First-principles data

With r²SCAN on HSE06 geometries, we obtain for the H–N complex (Hᵢ–N_{O}) in rocksalt MgO (charge +1, spin 1/2, about Cs symmetry, nucleus: Mg with 1 H at 1.94 Å, 5 O at 1.96 to 2.14 Å and 1 N at 2.29 Å, 2.29 Å from the atom with the most spin, mean of 2 alike) (remark: the isotropic part lacks core polarization) a ²⁵Mg Fermi contact term a_iso of 2.52 MHz and a b(²⁵Mg) = (A∥ − a)/2 of -0.55 MHz.
Calculations on B on C's site next to Mg on Si's site in 4H-SiC in P63mc (4H polytype, charge -2, spin 1/2, on the quasi-cubic site of C and the quasi-cubic site of Si, about C3v symmetry, nucleus: Mg with 3 C at 2.07 Å and 1 B at 2.21 Å, part of the defect, 2.21 Å from the atom with the most spin) with hybrid DFT (HSE06) (remark: the isotropic part lacks core polarization) yield a ²⁵Mg Fermi contact term a_iso of -15.1 MHz and a b(²⁵Mg) = (A∥ − a)/2 of -4.68 MHz.